[G0W0 from HSE06] Mn3O4 in I41/amd: spin-conserving Eg^dir (G0W0/HSE06) = 3.39 eV, energy separation between spin-up and spin-down conduction band minima from one-shot GW on HSE06 = 0.00 eV, HSE06+G0W0 band gap = 3.36 eV, valence band edge spin splitting (HSE06+G0W0) = 0.00 eV